Simulation summary

We ran DFT-PBE on ScGaAl2N4 (Pm) (under +1.6% of biaxial strain in the (001) plane ({10-10} on the underlying hexagonal axes)) and found that its lattice constant a is 5.284 Å, its lattice constant b is 3.296 Å and its lattice constant c is 5.565 Å. We ran DFT-PBE on the (100) surface of orthorhombic NiCo₂Si₆ (No. 71) (3.8 Å thin film) and found that its surface energy is 1.51 J/m².